Calculated properties

gaseous MoOCl(OEt), name: chloro(ethoxo)oxomolybdenum
functional: ωB97X-D3(BJ)
Hirshfeld charge of the molybdenum atom: 0.75 e
partial charge (Hirshfeld) of the lone O on central Mo: -0.34 e
Hirshfeld charge of the chlorine atom: -0.26 e
Hirshfeld partial charge of the ethoxo group: -0.15 e
Hirshfeld spin population ρ_spin(Mo): 1.81
Hirshfeld N_α − N_β for the terminal O on the central Mo: -0.02

gaseous Mo(iPr)F5⁺, doublet, in loosely held pieces, cation of: pentafluoro(isopropyl)molybdenum
functional: ωB97X-D3(BJ)
remark: DFT may falsely share the charge between the ion's pieces
Hirshfeld charge of the molybdenum atom: 1.17 e
lowest F Hirshfeld atomic charge: -0.15 e
maximum Hirshfeld partial charge among the F atoms: -0.09 e
Hirshfeld spin population ρ_spin(Mo): 0.79
minimum Hirshfeld atomic spin population ρ_s(F): 0.01
most positive spin population of an individual fluorine atom from Hirshfeld analysis: 0.07

gaseous MoCpH⁺, quartet, cation of: (cyclopentadienyl)hydridomolybdenum
functional: ωB97X-D3(BJ)
Hirshfeld charge of the molybdenum atom: 0.82 e
Hirshfeld charge on the Cp ligand: 0.31 e
partial charge (Hirshfeld) of the lone H on central Mo: -0.14 e
Hirshfeld spin population ρ_spin(Mo): 2.74
Hirshfeld ρ_spin(Cp): 0.22
Hirshfeld N_α − N_β for the terminal H on the central Mo: 0.04

gaseous MoCp(NH2)2⁺, triplet, cation of: diamido(cyclopentadienyl)molybdenum
functional: ωB97X-D3(BJ)
remark: a ground state's spin is unsure
Hirshfeld charge of the molybdenum atom: 0.76 e
Hirshfeld charge on the Cp ligand: 0.26 e
q_Hirshfeld per amido ligand: -0.01 e
Hirshfeld spin population ρ_spin(Mo): 1.82
Hirshfeld ρ_spin(Cp): 0.10
Hirshfeld spin population on each NH2 ligand: 0.04

gaseous Mo(MeCp)(CO)(NO)⁺, doublet, cation of: carbonyl(methylcyclopentadienyl)(nitrosyl)molybdenum
functional: ωB97X-D3(BJ)
Hirshfeld charge of the molybdenum atom: 0.61 e
Hirshfeld (stockholder) charge of the MeCp moiety: 0.31 e
Hirshfeld fragment charge of CO: 0.13 e
Hirshfeld charge on the nitrosyl ligand: -0.06 e
Hirshfeld spin population ρ_spin(Mo): 1.11
sum of Hirshfeld atomic spin populations over the methylcyclopentadienyl (MeCp) ligand: 0.09

gaseous MoF⁻, quintet, anion of: molybdenum monofluoride
functional: ωB97X-D3(BJ)
remark: a ground state's spin is unsure
Hirshfeld charge of the molybdenum atom: -0.59 e
Hirshfeld charge of the fluorine atom: -0.41 e
Hirshfeld spin population ρ_spin(Mo): 3.90
Hirshfeld spin population ρ_spin(F): 0.10

gaseous Mo(CO)5(OH2)⁺, doublet, cation of: aquapentacarbonylmolybdenum
functional: ωB97X-D3(BJ)
Hirshfeld charge of the molybdenum atom: 0.34 e
minimum Hirshfeld charge on a single CO ligand: 0.07 e
maximum Hirshfeld partial charge among the CO ligands: 0.08 e
Hirshfeld charge on the aqua ligand: 0.27 e
Hirshfeld spin population ρ_spin(Mo): 0.69
min. Hirshfeld spin on one CO ligand: 0.04

gaseous MoCp(OH)2⁻, triplet, anion of: (cyclopentadienyl)dihydroxomolybdenum
functional: ωB97X-D3(BJ)
Hirshfeld charge of the molybdenum atom: 0.34 e
Hirshfeld charge on the Cp ligand: -0.57 e
min. Hirshfeld charge, single OH ligand: -0.40 e
most positive Hirshfeld fragment charge of a hydroxo (OH) ligand: -0.37 e
Hirshfeld spin population ρ_spin(Mo): 1.57
Hirshfeld ρ_spin(Cp): 0.24

gaseous MoEt, name: ethylmolybdenum
functional: ωB97X-D3(BJ)
Hirshfeld charge of the molybdenum atom: 0.24 e
total Hirshfeld charge of the C₂H₅ ligand: -0.24 e
Hirshfeld spin population ρ_spin(Mo): 4.89
Hirshfeld spin population on the ethyl ligand: 0.11

gaseous MoCl3(NCMe)2⁺, triplet, cation of: bis(acetonitrile)trichloromolybdenum
functional: ωB97X-D3(BJ)
Hirshfeld charge of the molybdenum atom: 0.67 e
Hirshfeld partial charge on each chlorine atom: -0.10 e
Hirshfeld charge on each acetonitrile ligand: 0.32 e
Hirshfeld spin population ρ_spin(Mo): 1.56
Hirshfeld spin density on each chlorine atom: 0.10
Hirshfeld spin population on each acetonitrile ligand: 0.07

gaseous MoO(OMe)2⁺, doublet, cation of: dimethoxooxomolybdenum
functional: ωB97X-D3(BJ)
Hirshfeld charge of the molybdenum atom: 1.12 e
partial charge (Hirshfeld) of the lone O on central Mo: -0.24 e
Hirshfeld charge per OMe ligand: 0.06 e
Hirshfeld spin population ρ_spin(Mo): 0.94
Hirshfeld N_α − N_β for the terminal O on the central Mo: 0.02
Hirshfeld spin on each OCH3 ligand: 0.02

gaseous MoMe(CO)3, name: tricarbonyl(methyl)molybdenum
functional: ωB97X-D3(BJ)
Hirshfeld charge of the molybdenum atom: 0.47 e
Hirshfeld partial charge on the methyl (Me) ligand: -0.17 e
net Hirshfeld charge of each carbonyl (CO) ligand: -0.10 e
Hirshfeld spin population ρ_spin(Mo): 0.40
Hirshfeld spin on the Me ligand: 0.16
spin population of each coordinated CO from Hirshfeld analysis: 0.15

gaseous MoCp2⁺, quartet, cation of: bis(cyclopentadienyl)molybdenum
functional: ωB97X-D3(BJ)
Hirshfeld charge of the molybdenum atom: 0.61 e
Hirshfeld charge of each Cp ring: 0.20 e
Hirshfeld spin population ρ_spin(Mo): 2.60
Hirshfeld spin population on each cyclopentadienyl ligand: 0.20

gaseous MoMeCl4⁻, triplet, anion of: tetrachloro(methyl)molybdenum
functional: ωB97X-D3(BJ)
Hirshfeld charge of the molybdenum atom: 0.52 e
Hirshfeld partial charge on the methyl (Me) ligand: -0.18 e
lowest Cl Hirshfeld atomic charge: -0.39 e
maximum Hirshfeld partial charge among the Cl atoms: -0.28 e
Hirshfeld spin population ρ_spin(Mo): 1.67
Hirshfeld spin on the Me ligand: 0.01

gaseous MoH2F3⁺, triplet, rearranged, cation of: trifluorodihydridomolybdenum
functional: ωB97X-D3(BJ)
Hirshfeld charge of the molybdenum atom: 1.20 e
Hirshfeld partial charge on each hydrogen atom: 0.12 e
Hirshfeld partial charge on each fluorine atom: -0.15 e
Hirshfeld spin population ρ_spin(Mo): 1.60
Hirshfeld spin density on each hydrogen atom: 0.03
Hirshfeld spin density on each fluorine atom: 0.11

gaseous MoCp2(OMe), name: bis(cyclopentadienyl)(methoxo)molybdenum
functional: ωB97X-D3(BJ)
Hirshfeld charge of the molybdenum atom: 0.47 e
Hirshfeld charge of each Cp ring: -0.08 e
charge on the MeO ligand from Hirshfeld population analysis: -0.31 e
Hirshfeld spin population ρ_spin(Mo): 0.74
Hirshfeld spin population on each cyclopentadienyl ligand: 0.10
Hirshfeld spin density on the methoxy group: 0.07

gaseous Mo(CO)5(CNMe)⁺, doublet, cation of: pentacarbonyl(methyl isocyanide)molybdenum
functional: ωB97X-D3(BJ)
Hirshfeld charge of the molybdenum atom: 0.31 e
minimum Hirshfeld charge on a single CO ligand: 0.07 e
maximum Hirshfeld partial charge among the CO ligands: 0.10 e
Hirshfeld charge on the methyl isocyanide ligand: 0.29 e
Hirshfeld spin population ρ_spin(Mo): 0.68
min. Hirshfeld spin on one CO ligand: 0.04

gaseous Mo(NtBu)H2, name: (tert-butylimido)dihydridomolybdenum
functional: ωB97X-D3(BJ)
Hirshfeld charge of the molybdenum atom: 0.51 e
total Hirshfeld charge of the NC(CH₃)₃ imido fragment: -0.12 e
stockholder (Hirshfeld) charge on each H atom attached solely to the central Mo: -0.20 e
Hirshfeld spin population ρ_spin(Mo): 2.06
Hirshfeld ρ_spin(NtBu): -0.09
Hirshfeld spin population on each terminal H atom bonded to the central Mo: 0.01

gaseous MoO2(acac)2⁺, doublet, cation of: bis(acetylacetonato)dioxomolybdenum
functional: ωB97X-D3(BJ)
Hirshfeld charge of the molybdenum atom: 0.95 e
minimum q_Hirshfeld among terminal O ligands of the central Mo atom: -0.33 e
highest net Hirshfeld charge among O atoms bonded only to the central Mo: -0.29 e
least positive Hirshfeld charge on one acetylacetonato ligand: 0.10 e
most positive Hirshfeld charge on one acetylacetonato ligand: 0.56 e
Hirshfeld spin population ρ_spin(Mo): 0.00

gaseous Mo(Me-amd), name: (N,N'-dimethylacetamidinato)molybdenum
functional: ωB97X-D3(BJ)
Hirshfeld charge of the molybdenum atom: 0.18 e
Hirshfeld charge on the N,N'-dimethylacetamidinato ligand: -0.18 e
Hirshfeld spin population ρ_spin(Mo): 4.74
Hirshfeld spin population on the N,N'-dimethylacetamidinato ligand: 0.26

gaseous Mo(EtCp)(NO)⁺, doublet, cation of: (ethylcyclopentadienyl)(nitrosyl)molybdenum
functional: ωB97X-D3(BJ)
Hirshfeld charge of the molybdenum atom: 0.66 e
net Hirshfeld charge on the ethylcyclopentadienyl (EtCp) ligand: 0.45 e
Hirshfeld charge on the nitrosyl ligand: -0.10 e
Hirshfeld spin population ρ_spin(Mo): 1.39
Hirshfeld spin population on the ethylcyclopentadienyl ligand: 0.15
Hirshfeld spin population on the nitrosyl ligand: -0.55

gaseous MoCp(CO)(NO), name: carbonyl(cyclopentadienyl)(nitrosyl)molybdenum
functional: ωB97X-D3(BJ)
Hirshfeld charge of the molybdenum atom: 0.43 e
Hirshfeld charge on the Cp ligand: -0.04 e
Hirshfeld fragment charge of CO: -0.14 e
Hirshfeld charge on the nitrosyl ligand: -0.26 e

gaseous Mo(EtCp)H2, name: (ethylcyclopentadienyl)dihydridomolybdenum
functional: ωB97X-D3(BJ)
Hirshfeld charge of the molybdenum atom: 0.40 e
net Hirshfeld charge on the ethylcyclopentadienyl (EtCp) ligand: 0.00 e
stockholder (Hirshfeld) charge on each H atom attached solely to the central Mo: -0.20 e
Hirshfeld spin population ρ_spin(Mo): 2.67
Hirshfeld spin population on the ethylcyclopentadienyl ligand: 0.25
Hirshfeld spin population on each terminal H atom bonded to the central Mo: 0.04

gaseous MoO2Cl(OH)⁺, doublet, cation of: chloro(hydroxo)dioxomolybdenum
functional: ωB97X-D3(BJ)
Hirshfeld charge of the molybdenum atom: 1.12 e
minimum q_Hirshfeld among terminal O ligands of the central Mo atom: -0.14 e
highest net Hirshfeld charge among O atoms bonded only to the central Mo: -0.05 e
Hirshfeld charge of the chlorine atom: 0.04 e
Hirshfeld charge of the hydroxo ligand: 0.03 e
Hirshfeld spin population ρ_spin(Mo): -0.09